Computed values

* β-Si3N4(0001) with 6.0 NH2 and 6.0 NH per nm², after 4.0 exchanges per nm² of NH2 for F, one impact of a neutral 25 eV Ar atom, incident along the normal, aimed at a point 0.1 Å from the highest Si atom, on a line that passes 0.54 Å from H 0.8 Å above the top and 0.95 Å from N at the top, slab at 0 K, depths below the host's highest atom, negative above it: r2SCAN molecular dynamics (remark: one trajectory, not a mean) nearest-neighbor distance d_NN of the projectile at 1.2 fs 2.97 angstrom, nearest-neighbor distance d_NN of the projectile at 7.1 fs 2.34 angstrom, nearest-neighbor distance d_NN of the projectile at 13 fs 1.76 angstrom, nearest-neighbor distance d_NN of the projectile at 19.1 fs 1.48 angstrom, nearest-neighbor distance d_NN of the projectile at 26.2 fs 1.94 angstrom, nearest-neighbor distance d_NN of the projectile at 34.8 fs 2.16 angstrom